Simulation summary

| Crystal | Space group | Case | Method | Remark | Result |
|---|---|---|---|---|---|
| hydroxylated monoclinic HfO2(-111), with 2.3 terminal OH and 2.3 bridging OH per nm² | - | surface O atom (bonded to Hf, and to Sn of the adsorbate; accepting an H bond from O; level with the adsorbate-free surface's top heavy atom) beside the adsorbed product of the step O-H* + Sn(NMe2)4 → O-Sn(NMe2)3* + HNMe2, coverage 0.76 per nm² | r2SCAN on r2SCAN+rVV10 geometries | the product may have lower forms | Bader atomic charge q(O) in the electronic ground state -1.27 e; net Bader charge of the core-ionized oxygen atom, core-hole charge included -0.77 e |
| sulfur atom adsorbed on the (111) surface of palladium | - | most favorable site, 1.7 S atoms nm⁻² | rev-vdW-DF2 | - | maximum relaxation distance of any host atom 0.08 Å; host-lattice distortion energy E_dist 0.08 eV |
| wurtzite BeO | P63mc | Cu migration by the interstitial mechanism, path: the lowest for long-range travel within one plane, charge 0 | r2SCAN meta-GGA | not checked against measurements | diffusion energy barrier 0.71 eV |
| addition OsO4(g) + BCl3(g) → OsO3(BCl2O)Cl(g) | - | - | CCSD(T)//ωB97X-D3(BJ) | not checked against measurements | ΔH of reaction at 298 K 22.1 kJ/mol |
| Cl_O in amorphous In-Zn oxide (In:Zn = 5:1) | - | on a threefold O site with In neighbors at 2.04, 2.07 and 2.11 Å in the pristine host, Fermi energy at the conduction band edge, with respect to ½Cl2 and ½O2 | r2SCAN meta-GGA | a learned potential made the glass; not checked against measurements; one site in one model; it settled at another place or with other bonds | E^f (q = +1) 0.00 eV |
| HfN | Fm-3m, #225 | C bound to the N vacancy, carbon with 6 Hf in its first coordination shell | r2SCAN+rVV10 on rescaled r2SCAN geometries | not checked against measurements | interstitial C–vacancy binding energy without zero-point correction (positive = attractive) 6.42 eV; Eb(C–vacancy) for interstitial C (positive = bound, incl. r²SCAN ZPE) 6.42 eV |
| N2O adsorbed on bare GaAs(110) | - | coverage 0.74 per nm², intact | ωB97M-V//r2SCAN+rVV10 | the same calculation in r2SCAN+rVV10 missed its lab check; at best metastable, as a reacted form is lower in r2SCAN+rVV10 | adsorption energy, negative when adsorption is favourable -0.34 eV |
| hydroxylated (-111) surface of monoclinic ZrO2 with 4.5 bridging OH groups per nm² | - | surface Zr atom (bonded to 6 O, and to C of the adsorbate; 1.8 Å below the adsorbate-free surface's top heavy atom) beside intact adsorbed AlEt3, 0.75 nm⁻² coverage | r2SCAN ΔSCF on r2SCAN+rVV10 geometries | its lab check passed, but had no case like this; a bond of the surface opens; less sure for a transition metal in a compound | initial-state term of ΔEB(Zr 3d5/2) relative to the substrate line 0.05 eV |
| diffusion of the pair of substitutional W and a vacancy on Al sites in bulk CsCl-type RhAl | - | - | r2SCAN meta-GGA | not checked against measurements; not relaxed in its magnetic state | energy barrier for migration 3.74 eV |
| amorphous In-Ga-Zn oxide (In:Ga:Zn = 1:3:2) | - | O atom (bonded to 2 Ga and 2 Zn; 2.98 Å from the defect) at an O vacancy holding one H (charge -1; as H on metal; the missing O was bonded to 2 Ga and 1 Zn; nearest metals Ga at 1.5 Å, Ga at 1.6 Å, Zn at 2.0 Å, Ga at 3.5 Å and Zn at 3.5 Å) | LAK on r2SCAN geometries | such values missed their lab check; a learned potential made the glass; metals trap two of the electrons, and in HSE06 such forms are almost never as stable as charge +1 | NQCC C_Q for ¹⁷O -3.00 MHz |
| amorphous HfO2 and amorphous SiO2 between TiN(001) electrodes with 1.7 more O per nm² | - | Ti atom (bonded to 6 N at 2.05 to 2.13 Å; 3.1 Å from the defect's centre; 2.1 Å into the electrode from the electrode's outer plane against the amorphous HfO2) at interstitial H (1.0 Å outside the electrode's outer plane against the amorphous HfO2) in a stack | PBEsol ΔSCF on r2SCAN geometries | atoms' shifts narrowly missed their lab check; one small model of the interface; the stack has a lower, rebuilt form | Ti 2p3/2 core-electron binding energy (CEBE) from the Fermi level, with one-line calibration to experiment 455.67 eV; Ti 2p XPS peak shift on the binding-energy scale, measured from the mean position inside the defect-free electrode 0.10 eV; initial-state contribution to the Ti 2p core-level shift relative to the mean line position inside the electrode without the defect 0.16 eV; final-state contribution to the Ti 2p core-level shift relative to the mean line inside the electrode without the defect -0.06 eV |
| interstitial-type O defect near the interface of an orthorhombic Hf0.5Zr0.5O2(100) layer on non-crystalline SiO2 | - | located 0.5 Å inside the amorphous SiO2 layer from interface 2, coordinated by 1 O + 1 Zr at charge 0 and by 1 Hf + 1 Si + 1 Zr at charge -2 | HSE06 hybrid DFT | one site in one model; a metastable level; the defect moves or rebonds away from this site; this method missed its lab check | trap energy above the o-Hf0.5Zr0.5O2 valence band maximum, 0/-1 transition 1.72 eV; (0/-1) transition level below the conduction band minimum of orthorhombic Hf0.5Zr0.5O2 3.85 eV; (0/-1) charge transition level above the VBM of amorphous SiO2 2.18 eV; (0/-1) charge transition level below the CBM of amorphous SiO2 5.29 eV; trap energy above the o-Hf0.5Zr0.5O2 valence band maximum, -1/-2 transition 1.61 eV; (-1/-2) transition level below the conduction band minimum of orthorhombic Hf0.5Zr0.5O2 3.95 eV |
| dissociation of adsorbed N2H4 into adsorbed NH2NH and H on F-precovered Ru(0001) (11.8 F atoms per nm²) | - | 1.02 nm² of surface per periodic cell | optB88-vdW//rev-vdW-DF2 | the same calculation in rev-vdW-DF2 missed its lab check on clean surfaces' barriers; the barrier may be too high, as the path starts above the reactants' lowest state | intrinsic activation energy of the surface step, from the adsorbed reactant 2.35 eV; reverse reaction barrier with respect to separately adsorbed products 1.19 eV; transition-state destabilisation relative to the clean surface, both energies referenced to the gas (positive = less stable) 0.10 eV |
| zinc-blende GaP | F-43m | Ga on P's site, charge -1, spin 1/2, about Cs symmetry, nucleus: P with 4 Ga at 2.35 to 2.41 Å, 3.78 Å from the atom with the most spin, mean of 2 alike | DD-PBE0 on HSE06 geometries | - | Voronoi atomic spin population ρ 0.044 electrons |
| beta-Ga2O3 | - | lithium substituting for gallium, charge 0, spin 1, on the Ga site with 4 O at a mean 1.84 Å, about C1 symmetry, nucleus: O with 2 Ga at 1.89 to 2.01 Å and 1 Li at 1.94 Å, 2.98 Å from the atom with the most spin | r2SCAN on HSE06 geometries | in a test radical the isotropic part was over 25% off the all-electron value | isotropic hyperfine parameter a for ¹⁷O -50.9 MHz; ¹⁷O anisotropic HFCC A_aniso (A∥ = A_iso + 2A_aniso) -58.1 MHz |
| bare Ni(111) surface | - | ordered monolayer of the carboxylic acid C12H24O2 (R-COOH → RCOO* + ½ H2, R = undecyl), areal density 5.5 nm⁻², 2-molecule supercell | optB88-vdW on rev-vdW-DF2 geometries | not checked against measurements; noisy by about 0.05 eV | bare-surface work function Φ0 5.39 eV |
| amorphous InGaZnO4 surface at a coverage of 6.9 OH per nm² | - | N atom (in C4H13HfN2O; bonded to 2 C and Hf) of the adsorbed product of the step O-Hf(NMe2)3* + H2O → O-Hf(NMe2)2(OH)* + HNMe2 (earlier: Hf(NMe2)4 binds at O-H and loses NMe2 as HNMe2), 0.86 nm⁻² coverage | PBEsol ΔSCF on r2SCAN+rVV10 geometries | its lab check passed, but had no case like this; one small patch, and a learned potential made the glass; the surface is metastable, as it has a lower form; the product may have lower forms | N 1s binding energy (referenced to the vacuum level of the adsorbate-free surface, calibrated to one measured line) 402.68 eV |
| α-cristobalite SiO2(101) surface with 4.9 single silanol groups per nm² | - | band of the Si-O stretch of O bonded to Mg and Si (one mode per cell) at the reacting site after the step Mg-O-H* + HfCl4 → Mg-O-HfCl3* + HCl (earlier: MgCp2 binds at O-H and loses Cp as CpH, then H2O replaces the grafted group's Cp with OH, releasing CpH), cell covering 1.6 square nanometres | DFT (PBEsol) | the product may have lower forms | mean bond distance of the stretching bonds 1.579 Å |
| surface step Rh(C2H4)2(acac)* → Rh(C2H4)2* + acac* on the Rh(100) surface | - | acac: acetylacetonate | rev-vdW-DF2 | this method puts whole depositions too far uphill | reaction energy with each species adsorbed separately -0.73 eV |
| sinoite (Si2N2O) | - | complex of boron substituting for silicon and fluorine substituting for oxygen, charge -1, spin 1/2, about C1 symmetry, nucleus: Si with 1 O at 1.63 Å and 3 N at 1.69 to 1.75 Å, 3.26 Å from the atom with the most spin | PBEsol on HSE06 geometries | this charge is never the stable one; the isotropic part lacks core polarization | Fermi-contact hyperfine coupling a for silicon-29 -63.7 MHz; ²⁹Si anisotropic HFCC A_aniso (A∥ = A_iso + 2A_aniso) -3.79 MHz |
| wurtzite GaN | P63mc, #186 | complex of calcium substituting for gallium and cadmium substituting for gallium, net magnetization 1 μB (q = +1), 0 μB (q = 0) | r2SCAN meta-GGA | the spin is unsure; may be a broken-symmetry spin state; one charge would lose its carrier to a band; depends on the cell's size; this method missed its lab check | donor level (+/0) above Ev -0.15 eV; donor level (+/0) below Ec 2.52 eV |
| otherwise hydrogen-terminated Ge(110) surface | - | reaction I* + H* → HI(g) (recombinative desorption) at two bonded surface atoms (Ge-I and Sn-H), cell cross-section 1.36 nm² parallel to the surface | HSE06-D3(BJ)//r2SCAN+rVV10 with a ωB97M-V cluster correction | not checked against measurements | energy change of reaction, final state = separated products 2.12 eV; reaction energy, final state = products on the surface before desorption 1.63 eV; energy required to desorb the gaseous product 0.50 eV |
| zircon-type HfSiO4 | - | hafnium–oxygen divacancy, net charge 0 e | r2SCAN meta-GGA | such values missed their lab check | initial-state O 1s core-level shift ΔEB with respect to the perfect crystal for the atom at 3.0 Å from the defect centre 2.45 eV; O 1s binding energy shift from the defect-free crystal in the initial-state approximation, for one atom 3.2 Å from the defect centre (lower value of 2 site types at this distance) -1.36 eV; initial-state O 1s core-level binding energy shift relative to the pristine crystal for an atom 3.2 Å from the defect center (higher value of 2 inequivalent site types at that distance) 0.06 eV; initial-state O 1s core-level shift ΔEB with respect to the perfect crystal for the atom at 3.3 Å from the defect centre 0.06 eV; initial-state Si 2p core-level shift ΔEB with respect to the perfect crystal for the atom at 3.3 Å from the defect centre 0.24 eV; initial-state EB(defective) − EB(pristine) for O 1s, averaged over 2 atoms 3.4 Å from the defect center -0.05 eV |
| bare Ti(0001) surface | - | ordered monolayer of the carboxylic acid C13H26O2 (R-COOH → RCOO* + ½ H2, R = dodecyl), areal density 5.39 nm⁻², 2-molecule supercell | rev-vdW-DF2 | this kind of calculation missed its lab check; r2SCAN+rVV10's magnetism here may be an artefact; such changes were mostly too negative; a carboxylate has bent over, and binds through its carbon too; without spin, though the layer may be magnetic | work-function modification Δϕ due to the coating -1.42 eV |
| Si2Cl6 on the Si-terminated TiSi2(111) slab (Strukturbericht C54, initial F adatom density 13.2 per nm²) | - | 1.36 nm² of surface per periodic cell | rev-vdW-DF2 | this method missed its lab check on clean surfaces; the surface itself rearranges; the layer rearranges into a lower form than its reference; the layer has a lower arrangement that the search missed; the search may have missed a lower arrangement of the layer; may include a further rebuilding of the surface; the layer is metastable | surface binding energy of the adsorbate, Eb (negative if bound) -0.42 eV; change in adsorption energy relative to the clean surface (positive = weaker binding) 0.07 eV |
| CoSi2 | Fm-3m, #225 | oxygen interstitial migration | r2SCAN+rVV10 on rescaled r2SCAN geometries | not checked against measurements; one hop wasn't confirmed by a DFT saddle, so a barrier may be higher | 3D migration energy barrier Em without zero-point correction 1.18 eV; Em for 3D diffusion (incl. r2SCAN ZPE) 1.18 eV |
| gallium on the silicon site near the interface of a-SiO2 on a-InGaZnO4 | - | at a depth of 0.1 Å in amorphous SiO2 from interface 1, 4-fold coordinated by O | HSE06 hybrid DFT | one site in one model | net spin moment of the cell at charge -1 0.00 μB; nearest-neighbor distance of the Ga atom, to O, charge state -1 1.781 Å; partial charge of the gallium atom from intrinsic atomic orbitals, charge state -1 1.11 e |
| rutile GeO2 | P42/mnm, #136 | mercury substituting for germanium, charge 0, spin 1, about D2h symmetry, nucleus: Hg with 6 O at 2.06 to 2.08 Å, part of the defect and with the most spin | HSE06 hybrid DFT | the isotropic part lacks core polarization | isotropic hyperfine constant a_iso of mercury-199 -1324 MHz; anisotropic ¹⁹⁹Hg hyperfine constant b (A∥ = a + 2b) -21.4 MHz |
| the second transition state in the aqueous cleavage of the Si-O bond of Si(CH3)(OH)2-OSiH3 (a cluster model of a low-k organosilicate) by H3PO4 | - | 6 further explicit waters, etchant at 1 mol/L, associative path; at this point: Si-O breaks | B3LYP-D4/C-PCM | - | r(Si–O_leaving) 2.304 Å; imaginary-mode frequency νi (magnitude) 88 cm⁻¹ |
| a-As2Se3 | - | reaction As-As + HCl → As-Cl + H-As of one molecule with one As-As bond, single bond picked as typical, 2.5 Å, attacked As with Se/As neighbour counts 2/1, leaving As with Se/As counts 2/1, angles 89° and 101° to the bond | r2SCAN+rVV10 | barely checked against measurements; a learned potential made the glass; probably about 0.2 eV too low, to judge by coupled cluster on molecules; the highest of 2 saddles | energy of the transition state with respect to the separated reactants (free molecule and glass) 1.07 eV; activation energy relative to the molecule's lowest-energy state next to the bond 0.87 eV |
| solid Fe(C12H13)(C5H5) (C12H13 has SMILES C1=CC(CCc2ccc[cH-]2)=CC1) | - | molecular crystal, sp. gr. P21/c, Z_prim = 4, one ordered configuration of the disordered crystal | rev-vdW-DF2 | this method missed its lab check on differences between like compounds; this functional's sublimation energies depend on the pseudopotentials | static sublimation energy without vibrational contributions 124.5 kJ/mol; heat of sublimation at 298 K (approximated as static energy − 2RT) 119.5 kJ/mol; energy cost of breaking up the lattice into free molecules without geometry relaxation 126.2 kJ/mol; ΔE_intra (crystal conformation → relaxed gas-phase conformation) -1.8 kJ/mol |
| gas-phase ligand-exchange reaction GaF3 + SiCl4 → GaClF2 + SiCl3F | - | - | PBE0-D3(BJ)//ωB97X-D3(BJ) | not checked against measurements | ΔH‡ (298 K, singlet path, vs. separated reactants) -10.1 kJ/mol |